Calculated properties

a (01-12)-oriented Ru2Al3 surface in P-3m1, No. 164 was studied in r2SCAN meta-GGA, where its vacuum work function equals 4.6 eV.

Within r2SCAN meta-GGA, a (213)-oriented La4Cu2O surface in I4/mmm, No. 139 is found to have a vacuum work function of 2.7 eV.

a (103)-oriented BaLa2O2 surface in I4/mmm, No. 139 was studied in r2SCAN meta-GGA, where its vacuum work function equals 2.6 eV.

Within r2SCAN meta-GGA, a (112)-oriented Sc5O2 surface in C2/c, No. 15 is found to have a vacuum work function of 3.2 eV.

a (010)-oriented TaNbCu2Al2 surface in Amm2, No. 38 was studied in r2SCAN meta-GGA, where its vacuum work function equals 4.5 eV.

a (105)-oriented Dy5AuTl4 surface in P4/mmm, No. 123 was studied in r2SCAN meta-GGA, where its vacuum work function equals 3.8 eV.

Within r2SCAN meta-GGA, the (111) surface of A15 Mo3Os in Pm-3n is found to have a vacuum work function of 4.2 eV.

a (100)-oriented TiTe3 surface in P2_1/m, No. 11 was studied in r2SCAN+rVV10, where its vacuum work function equals 4.6 eV.

a (12-30)-oriented Co4Ni3 surface in P6_3/m, No. 176 was studied in r2SCAN+rVV10, where its vacuum work function equals 4.9 eV.

a (31-1)-oriented Rh2Pt5 surface in C2/m, No. 12 was studied in r2SCAN meta-GGA, where its vacuum work function equals 5.5 eV.

The (314) surface of Ca4Hg3Bi in I4/mmm was studied in r2SCAN meta-GGA, where its vacuum work function equals 3.1 eV.

a (001)-oriented Sc6Ni5 surface in Immm, No. 71 (spin-restricted) was studied in r2SCAN meta-GGA, where its vacuum work function equals 3.1 eV.